M-fergusonite LuNbO4 (uniaxial strain ∥ [010]: +1%) was studied in r2SCAN+SOC, where its theoretical lowest direct bandgap equals 4.152 eV. RbLiGeF6 (space group P312, trigonal) ((11-20) biaxial strain, ε = +3%) was studied in rSCAN, where its theoretical lowest direct bandgap equals 7.055 eV. MgTiO3 (space group P4mm, tetragonal) was studied in GW (G₀W₀@PBE), where its theoretical lowest direct bandgap equals 5.065 eV. Experimentally, MgTiO3 (geikielite, R-3) has a band gap of 3.7 eV. Within LDA+U, C3H6WN2O6 (space group P21/m) is found to have a theoretical lowest direct bandgap of 3.294 eV.